Relaxed structures from a DFT study of an ordered monolayer of the phosphonic acid C12H27O3P (R-PO(OH)2 → RPO3H* + ½ H2, R = dodecyl) on bare Ta(110)

They can include metastable forms, forms that only their symmetry keeps from distorting, and reference structures, such as a clean host or a free molecule. Many lattices were held, and may come from another functional. Learned potentials proposed many of the starting structures, and made any amorphous part.

A slab (24 C, 52 H, 6 O, 2 P and 20 Ta atoms), relaxed in rev-vdW-DF2 with the first 10 atoms held:
104
Lattice="6.6556 5.3786 0 -3.8032 2.6893 0 0 0 48" pbc="T T F"
Ta -1.902 1.345 1
Ta 0.951 1.345 1
Ta 0 4.034 1
Ta 2.852 4.034 1
Ta 1.902 6.723 1
Ta 0 0 3.329
Ta -0.951 2.689 3.329
Ta 1.902 2.689 3.329
Ta 0.951 5.379 3.329
Ta 3.803 5.379 3.329
Ta 0.944 1.343 5.618
Ta 0.012 4.036 5.605
Ta 2.86 4.036 5.661
Ta 1.899 6.725 5.652
Ta 4.74 6.717 5.667
Ta -3.766 2.675 7.848
Ta -0.852 2.699 7.944
Ta 0.914 5.376 7.858
Ta 1.848 2.677 8.024
Ta 3.776 5.371 8.047
O 3.442 6.844 9.845
O 4.242 3.844 9.896
O -0.905 2.55 10.1
O 1.943 2.735 10.152
H 5.066 4.988 10.733
P -2.022 1.756 10.799
P 3.251 3.094 10.857
H -0.059 3.668 10.862
O 0.148 4.492 11.424
O 5.204 5.774 11.361
H 0.902 0.929 11.917
H 2.492 4.999 12.012
C -2.424 2.692 12.279
C 2.967 4.062 12.344
H -1.44 2.99 12.688
H 3.952 4.327 12.762
H 1.189 2.962 12.944
H 2.459 7.007 12.936
C 2.105 3.364 13.405
C 3.396 7.395 13.365
H 2.658 2.503 13.824
H 3.944 6.527 13.774
H -0.281 1.198 14.05
H 1.23 5.217 14.07
C 0.209 0.308 14.489
C 1.718 4.334 14.523
H -2.655 3.366 14.947
H 2.635 4.715 15.014
H -0.135 3.373 15.084
H 5.028 4.73 15.103
C 0.789 3.735 15.577
C 5.963 5.097 15.571
H 1.26 2.841 16.027
H 2.643 6.894 16.013
H -1.513 1.607 16.232
H -0.049 5.621 16.225
C 0.417 4.726 16.68
C 5.615 6.089 16.679
H -0.107 1.07 17.155
H 1.342 5.088 17.171
H -1.45 3.792 17.254
H 3.76 5.147 17.273
C -0.522 4.153 17.742
C 4.691 5.511 17.751
H -0.058 3.258 18.199
H 5.164 4.617 18.2
H -2.788 2.024 18.402
H 2.454 3.358 18.382
C 2.919 2.463 18.839
C 4.336 6.507 18.853
H -1.388 1.488 19.333
H 0.045 5.514 19.323
H 1.053 1.537 19.428
H 2.477 5.571 19.446
C 1.985 1.896 19.908
C 3.408 5.934 19.924
H -1.353 3.69 20.362
H 3.879 5.041 20.378
H 1.165 3.791 20.554
H 2.584 7.827 20.568
C 1.636 2.898 21.007
C 3.056 6.935 21.023
H -2.666 1.921 21.495
H 2.571 3.26 21.477
H -0.224 1.978 21.625
H 1.196 6.015 21.637
C 0.716 2.334 22.09
C 2.135 6.37 22.104
H 1.185 1.439 22.54
H 2.603 5.474 22.553
H -0.082 4.233 22.734
H 5.141 5.579 22.748
C 0.387 3.342 23.19
C 5.607 4.687 23.205
H 1.33 3.7 23.645
H 2.745 7.732 23.663
H -1.48 2.434 23.871
H 3.742 3.767 23.874
C -0.522 2.79 24.287
C 4.693 4.134 24.297
H -0.052 1.939 24.806
H 1.362 5.978 24.824
H -0.751 3.559 25.043
H 4.45 4.904 25.046

A slab (24 C, 52 H, 6 O, 2 P and 20 Ta atoms), relaxed in rev-vdW-DF2 with the first 10 atoms held:
104
Lattice="6.6556 5.3786 0 -3.8032 2.6893 0 0 0 48" pbc="T T F"
Ta -1.902 1.345 1
Ta 0.951 1.345 1
Ta 0 4.034 1
Ta 2.852 4.034 1
Ta 1.902 6.723 1
Ta 0 0 3.329
Ta -0.951 2.689 3.329
Ta 1.902 2.689 3.329
Ta 0.951 5.379 3.329
Ta 3.803 5.379 3.329
Ta 0.014 4.03 5.617
Ta 2.832 4.012 5.592
Ta 0.964 1.335 5.674
Ta -1.894 1.363 5.662
Ta 1.896 6.736 5.661
Ta 3.734 5.334 7.771
Ta -0.884 2.758 7.89
Ta -3.768 2.706 8.008
Ta 0.981 5.309 8.02
Ta 1.901 2.732 8.087
O 5.041 5.499 9.566
O -2.239 2.555 9.786
O 0.87 5.67 10.186
O 2.152 2.61 10.297
P 4.504 6.582 10.542
H 2.273 6.042 10.66
H 0.833 3.258 10.922
P -0.303 5.144 11.033
O 3.131 6.195 11.204
O 0.053 3.664 11.442
H -0.079 1.403 11.703
C -1.104 1.143 12
H 5.571 5.448 12.263
H 3.13 4.349 12.402
C 3.314 3.285 12.622
H -1.806 3.011 12.86
H 2.373 2.886 13.047
C -1.602 1.978 13.185
H 1.608 6.144 13.193
H 4.092 6.946 13.544
C 0.651 5.811 13.636
H 0.381 2.363 13.93
H 0.781 4.744 13.887
C -0.586 1.995 14.324
H 4.009 4.99 14.628
H -0.399 0.96 14.672
C 4.167 3.929 14.905
H -1.183 3.902 15.153
H 3.206 3.59 15.341
C -1.008 2.866 15.504
H 2.422 6.864 15.539
H -1.983 2.516 15.898
C 1.455 6.54 15.973
H 1.001 3.208 16.22
H 1.601 5.489 16.286
C 0.025 2.876 16.629
H 4.77 5.759 16.864
H 0.19 1.84 16.985
C 4.933 4.714 17.193
H -0.523 4.8 17.458
H 3.965 4.384 17.623
C -0.355 3.763 17.811
H 3.166 7.71 17.866
H -1.326 3.428 18.227
C 2.196 7.382 18.288
H 1.671 4.089 18.497
H 2.356 6.342 18.634
C 0.698 3.763 18.918
H -1.179 1.238 19.129
H 0.859 2.726 19.271
C 5.639 5.579 19.481
H 0.183 5.691 19.76
H 4.666 5.251 19.898
C 0.338 4.652 20.108
H -2.798 3.222 20.185
H -0.636 4.328 20.526
C 0.031 0.2 20.594
H 2.367 4.963 20.794
H 3.046 7.232 20.949
C 1.395 4.631 21.211
H -0.502 2.127 21.423
H 1.555 3.587 21.545
C -0.353 1.088 21.778
H 4.68 3.853 22.092
H 5.319 6.143 22.171
C 1.039 5.497 22.419
H 1.653 1.415 22.527
H 0.07 5.161 22.838
C 0.67 1.078 22.913
H 3.061 5.833 23.098
H -2.978 2.729 23.26
C 2.104 5.466 23.516
H 0.133 2.996 23.754
H 2.289 4.417 23.811
C 0.265 1.954 24.099
H -0.729 1.631 24.465
H 5.334 4.65 24.482
C 1.726 6.287 24.748
H 2.269 2.239 24.918
C 1.27 1.909 25.249
H 0.813 5.891 25.223
H 2.527 6.275 25.505
H -2.428 3.573 25.643
H 0.962 2.558 26.084

A slab (24 C, 52 H, 6 O, 2 P and 28 Ta atoms), relaxed in rev-vdW-DF2 with the first 14 atoms held:
112
Lattice="8.5572 8.0679 0 -3.8032 2.6893 0 0 0 48" pbc="T T F"
Ta -1.902 1.345 1
Ta 0.951 1.345 1
Ta 0 4.034 1
Ta 2.852 4.034 1
Ta 1.902 6.723 1
Ta 4.754 6.723 1
Ta 3.803 9.412 1
Ta 0 0 3.329
Ta -0.951 2.689 3.329
Ta 1.902 2.689 3.329
Ta 0.951 5.379 3.329
Ta 3.803 5.379 3.329
Ta 2.852 8.068 3.329
Ta 5.705 8.068 3.329
Ta 0.931 1.327 5.639
Ta -0.007 4.026 5.589
Ta 3.825 9.451 5.622
Ta 2.864 4.039 5.665
Ta 1.91 6.71 5.698
Ta 4.768 6.729 5.694
Ta 6.639 9.42 5.655
Ta 1.935 2.611 7.821
Ta -0.97 2.716 7.833
Ta 2.913 8.168 7.812
Ta 0.918 5.255 7.905
Ta 3.791 5.348 8.005
Ta -0.009 0.056 8.14
Ta 5.646 8.18 8.115
O 5.391 5.262 9.643
O 2.265 5.485 9.71
O -0.24 0.257 10.288
O 5.756 8.007 10.293
P 2.035 6.772 10.547
H 4.168 7.394 10.813
H -2.527 2.403 10.997
P 6.997 8.5 11.074
H 3.644 3.704 11.183
O 3.346 7.151 11.349
O -1.792 1.943 11.509
H 1.181 4.309 11.836
C 0.777 6.438 11.773
H 3.826 9.301 12.298
H 4.503 4.624 12.442
C 0.974 5.129 12.548
C 7.221 7.588 12.61
H -1.121 4.642 12.662
H 5.109 7.138 12.81
H 1.855 5.211 13.214
H 8.02 8.103 13.175
C -0.273 4.782 13.361
C 5.965 7.374 13.462
H 0.183 2.678 13.565
H 2.671 8.013 13.895
H -0.543 5.635 14.013
H 5.701 8.305 13.996
H -2.189 2.957 14.247
C -0.111 3.526 14.213
H 4.021 5.732 14.452
C 6.129 6.216 14.451
H 0.722 3.672 14.931
C -1.385 3.172 14.978
C 4.835 5.88 15.192
H 3.126 9.137 15.181
H -0.907 1.091 15.363
H 1.462 6.463 15.444
H -1.723 4.055 15.554
H 4.52 6.742 15.81
C -1.233 1.986 15.929
H 5.226 9.534 15.968
H 2.842 4.125 16.056
C 1.144 7.322 16.068
H -0.42 2.197 16.651
C 6.039 9.739 16.693
C 3.652 4.279 16.798
H 1.953 7.467 16.812
H 0.289 4.864 17.065
H 6.492 7.661 17.103
H -2.839 2.572 17.253
H 3.332 5.14 17.416
H 1.683 2.483 17.697
C -0.028 5.728 17.682
H 4.06 8.053 17.655
C 6.161 8.561 17.657
C 2.489 2.686 18.429
H 0.786 5.886 18.416
C 4.86 8.252 18.397
H 6.963 8.771 18.393
H -0.816 3.298 18.778
H 5.331 6.178 18.794
H 2.151 3.564 19.014
H 4.532 9.149 18.956
H 2.875 6.525 19.262
H 0.556 0.917 19.385
C -1.159 4.175 19.362
C 4.964 7.062 19.351
C 3.643 6.713 20.037
C -2.439 3.814 20.115
H -0.352 4.384 20.092
H 5.731 7.274 20.122
H 4.092 4.609 20.406
H -1.931 1.741 20.458
H 3.285 7.588 20.611
H 1.023 2 20.701
C -2.279 2.611 21.045
C 3.747 5.499 20.959
H 4.179 10.083 21.082
H 2.776 5.253 21.419
H -1.475 2.823 21.775
H 4.467 5.681 21.775
C 4.994 10.316 21.789
H -0.104 0.393 22.423
H 5.135 9.437 22.438

A slab (24 C, 52 H, 6 O, 2 P and 28 Ta atoms), relaxed in rev-vdW-DF2 with the first 14 atoms held:
112
Lattice="8.5572 8.0679 0 -3.8032 2.6893 0 0 0 48" pbc="T T F"
Ta -1.902 1.345 1
Ta 0.951 1.345 1
Ta 0 4.034 1
Ta 2.852 4.034 1
Ta 1.902 6.723 1
Ta 4.754 6.723 1
Ta 3.803 9.412 1
Ta 0 0 3.329
Ta -0.951 2.689 3.329
Ta 1.902 2.689 3.329
Ta 0.951 5.379 3.329
Ta 3.803 5.379 3.329
Ta 2.852 8.068 3.329
Ta 5.705 8.068 3.329
Ta 0.939 1.336 5.626
Ta -0.005 4.025 5.603
Ta 3.819 9.448 5.592
Ta -1.907 1.37 5.671
Ta 2.864 4.044 5.658
Ta 1.9 6.703 5.696
Ta 4.748 6.715 5.683
Ta 1.93 2.629 7.803
Ta 2.912 8.172 7.799
Ta 0.921 5.261 7.939
Ta -0.925 2.748 8.007
Ta 3.784 5.36 8.019
Ta 8.529 8.079 7.984
Ta 5.642 8.157 8.084
O 5.401 5.346 9.655
O 2.269 5.562 9.754
O -0.104 0.205 10.218
O 5.867 8.208 10.296
O -1.374 2.378 10.423
H -2.319 2.758 10.461
P 2.05 6.864 10.566
H 4.154 7.509 10.833
P 7.162 8.862 10.793
H 3.667 3.757 11.196
O 3.356 7.257 11.383
C 0.787 6.559 11.799
H 1.264 4.456 12.012
H 4.474 4.785 12.406
C 7.299 8.865 12.586
H 3.879 9.397 12.573
C 1.012 5.313 12.664
H -0.328 1.364 12.766
H -1.056 4.725 12.772
H 6.476 9.484 12.986
H 5.242 6.958 13.099
H 1.875 5.471 13.338
C 7.342 7.489 13.275
C -0.238 4.972 13.478
H 0.369 2.938 13.889
C 6.003 7.084 13.892
H 3.228 3.174 14.042
H 2.6 7.653 14.097
H 4.293 10.218 14.082
H -2.108 3.201 14.428
C -0.033 3.806 14.445
H 5.64 7.913 14.532
C 6.106 5.816 14.736
H 3.992 5.327 14.766
C -1.314 3.403 15.176
H 0.745 4.069 15.186
H -0.808 1.318 15.482
C 4.817 5.488 15.489
H 3.123 8.63 15.472
H -1.681 4.26 15.773
H 1.453 6.081 15.799
C -1.155 2.182 16.082
H 4.515 6.365 16.095
H 5.305 9.716 16.084
H 2.844 3.761 16.444
C 1.144 6.958 16.399
C -2.44 1.808 16.821
H -0.351 2.374 16.821
H 1.968 7.13 17.12
H 6.558 7.77 17.071
C 3.666 3.943 17.166
H -2.767 2.663 17.443
H 0.322 4.544 17.508
H 4.143 8.133 17.713
C 6.249 8.631 17.697
H 3.356 4.827 17.755
H 1.703 2.208 18.105
C -0.003 5.425 18.093
C 4.961 8.284 18.445
H 7.068 8.782 18.427
H 5.372 6.175 18.715
C 2.51 2.401 18.841
H 0.807 5.612 18.825
H 4.653 9.149 19.063
H -0.811 3.009 19.194
C 5.079 7.046 19.333
H 2.18 3.283 19.423
H 2.969 6.58 19.363
H 0.549 0.653 19.731
C -1.164 3.885 19.773
C 3.791 6.724 20.091
H 5.904 7.191 20.059
H 4.189 4.599 20.399
C -2.467 3.528 20.488
H -0.376 4.087 20.525
H 3.5 7.6 20.701
H -2.001 1.424 20.838
C 3.907 5.49 20.985
H 0.99 1.71 21.073
C -2.339 2.309 21.402
H 2.957 5.269 21.498
H 4.68 5.633 21.759
H 5.258 10.125 21.88
H -1.604 2.491 22.203
